According to r²SCAN+rVV10 with HSE06 band edges, the Cu (110)/h-BN monolayer contact has an n-type Schottky barrier of 2.359 eV and a p-type Schottky barrier of 3.262 eV.
At the HSE06 hybrid DFT level, F-43m GaAs(110) on I-42d CdSiAs2(110) (remark: not checked against measurements) shows an Ev(film) - Ev(substrate) of 0.18 eV and an Ec(film) - Ec(substrate) of 0.06 eV.